formula, system, method, remark, stable charge state q at E_F = E_V (GaN) [e], stable defect charge state at E_F = E_C of GaN [e]
N vacancy near the interface of pseudomorphic Al0.25Ga0.75N on GaN(0001), "0.9 Å deep in GaN from interface 2, the N-polar (000-1) face of GaN in contact with Al0.25Ga0.75N, coordinated by 1 Al and 3 Ga", TASK, one site in one model; shallow levels aren't counted, 3, -1
interstitial H near the interface of SiO2 with GaN of either polarity, "N-face (000-1) GaN against SiO2, interface 2, 2.2 Å into the GaN, neighbours 1 N (charge +1) or 3 Ga (charge -1)", HSE06, one site in one model; shallow levels aren't counted, 1, -1
interstitial H near the interface of Al2O3 on GaN(0001), "4.6 Å into the amorphous Al2O3 from interface 2, the N face, (000-1), of GaN against Al2O3, bonded to 1 O at charge +1, bonded to 1 Al at charge -1", HISS, one site in one model; shallow levels aren't counted; its depth differs with its charge, 1, -1
"near-interface Ga dangling bond backed by three N, Al2SiO5 on GaN(0001)", "0.8 Å deep in GaN, interface 1, Ga-face (0001) GaN/Al2SiO5", TASK, one site in one model; shallow levels aren't counted, 1, 0.00
V_N near the interfaces of Si3N4 on polar-terminated GaN, "Ga-face (0001) GaN/a-Si3N4 interface 1, site 5.1 Å into the Si3N4, bonded to 3 Si", TASK, one site in one model; shallow levels aren't counted; includes a wider rearrangement of the stack, 1, -1